Computed values

| compound | system | method | remark | quadrupole coupling C_Q of ¹⁷O [MHz] |
|---|---|---|---|---|
| amorphous 2:3:1 indium-gallium-zinc oxide | O atom (bonded to 2 In and 1 Ga; 1.70 Å from the defect) at interstitial H (charge -1; as a hydroxyl; nearest metals Ga at 2.5 Å, In at 2.7 Å, In at 2.8 Å, In at 3.0 Å and Ga at 3.0 Å) | HSE06 on r2SCAN geometries | such values missed their lab check; a learned potential made the glass; it may ionize in a larger cell; metals trap two of the electrons, and in HSE06 such forms are almost never as stable as charge +1 | -3.37 |
| amorphous indium-gallium oxide (1:1 In:Ga) | O atom (bonded to 3 Ga at 1.82 to 2.10 Å), pristine structure from quench run 6 | HSE06 on r2SCAN geometries | such values missed their lab check; a learned potential made the glass | 5.36 |